DFT results

formula  space group  case  method  remark  phonon frequency (below which 50% of the heat is carried) [THz]  phonon mean free path (below which 50% of the heat is carried) [nm]
4H-SiC  P63mc  Pt on C's site, 4H polytype, quasi-cubic (k) C site, neutral, 1e20 defects/cm³, 300 K, relaxation-time approximation  r2SCAN + T-matrix and Boltzmann transport  this method missed its lab check  5.3  93